{"formula": "Cu on a Si site at the Σ5 (210)[001] symmetric tilt grain boundary of CaF2-type NiSi2", "case": "Si substitutional site, 2.3 Å off the boundary plane, 1 solute/1.30 nm²", "xc": "DFT (r2SCAN)", "remark": "not checked against measurements", "impurity segregation energy with respect to a substitutional lattice site in bulk NiSi2 (negative if bound) [eV]": 0.07}